[DFT (PBEsol)] MnTiNbAu (P4mm) (remark: without LO-TO splitting): maximum zone-center phonon frequency (no LO-TO splitting) = 255 cm-1
[PET-OMat-S (machine-learned potential)] CsRbHCl (R3m), -0.8% (0001) biaxial strain: V/N = 35.6 Å3/atom
[DFT (PBEsol)] V6PtAl (Pm-3): formation energy = -0.33 eV per atom
[r2SCAN meta-GGA] ordered Ga0.2Al0.8As0.2Sb0.8 (R3m), -1.5% (0001) biaxial strain (remark: without LO-TO splitting): maximum zone-center phonon frequency (no LO-TO splitting) = 366 cm-1
[MACE-MPA-0 (machine-learned potential)] Nb5WC3 (P3m1): bulk modulus B = 239 GPa
[DFT-LDA] Ti3RhZn2 (P4mm): V/N = 14.5 Å3/atom
[HSEsol] BaPt3Ag2 (P6/mmm): lowest optical phonon frequency at Γ (imaginary shown as negative) = 25.29 cm-1
[r2SCAN meta-GGA] Co3Ga2Ge (Cmmm), +1.2% shear strain between [100] and [001] (remark: without LO-TO splitting): maximum zone-center phonon frequency (no LO-TO splitting) = 266 cm-1